Simulation summary

Formula, Space group, System, Method, Remark, Result
antiperovskite Mg3NAs, -, pressure: 5 GPa, vdW-DF, -, calculated minimum direct band gap 1.594 eV
SnZrCl6, R-3, -, AM05, -, C13 8.04 GPa; C33 25.53 GPa; C44 14.42 GPa; Poisson's ratio from the Hill-averaged bulk and shear moduli 0.146; longitudinal acoustic velocity (polycrystalline average) 2.675 km s⁻¹; isotropic aggregate V_S 1.723 km s⁻¹
Sr2AuZn, Amm2, -, DFT-PBEsol, -, bulk modulus B 34 GPa
Sr3AsP, P3m1, -, optB88-vdW, doubtful: it relaxed to a cell whose proportions differ from the given one's by over 8%, maximum phonon frequency at Γ (simulation cell) 231.9 cm^-1
KNaTl2Br4, P2/m, -, DFT-r2SCAN, -, harmonic mean of the directional hole effective masses 0.893 m0
In2Al2PSb3, P3m1, -, PET-MAD-S 1.6 (machine-learned potential), -, Hill-averaged shear modulus G_H 24.61 GPa; Young's modulus (Voigt–Reuss–Hill average) 63.60 GPa; C11 86.04 GPa; C12 36.36 GPa; C13 27.06 GPa; C33 106.6 GPa
Au4AgSn3, Pmm2, uniaxial [001] strain of -1%, DFT-PBEsol, -, mean atomic volume 21.7 A^3/atom
NaCaAt3, P63/mmc, -, PET-MAD-S 1.6 (machine-learned potential), without LO-TO splitting, highest Γ-point phonon frequency 217 cm^-1
GaAlIn2Sb4, Cm, -, SevenNet-0 (machine-learned potential), -, lowest optical-branch frequency at the BZ center (negative for an imaginary mode) 40.07 cm^-1
Sr2Lu2Cu2SeS5, Cm, -, DFT-PBEsol, -, m_e* 0.59 m0
TaCu2, P6/mmm, -, rSCAN, -, mean atomic volume 13.5 A^3/atom
TiVS4, P2/m, -, HSE06+D3(BJ), -, density of states within about 0.4 eV of the Fermi energy 0.110 states/eV per atom; spin polarisation in the vicinity of the Fermi level 54.56 %; highest spin moment of any atom 1.059 μ_B